Q: What does r2SCAN meta-GGA give for AlIr4Ta3 (P4/mmm)?
A: The near-Fermi-level density of states (DOS, window half-width ≈ 0.2 eV) is 0.571 states/eV per atom.

Task: estimate the MACE-MPA-0 (machine-learned potential) result for Cu4Sb6N12O (I-43m).
Answer: E_f 0.72 eV per atom

Q: What does v2-sregTM give for Ta2NiGe2 (C2/m)?
A: The near-Fermi-level density of states (DOS, window half-width ≈ 0.2 eV) is 0.245 states/eV per atom.

Task: estimate the MACE-MPA-0 (machine-learned potential) result for InLa2Te (P2/m) (remark: doubtful).
Answer: energy per atom referenced to the R-3m atomic arrangement 4.383 meV atom⁻¹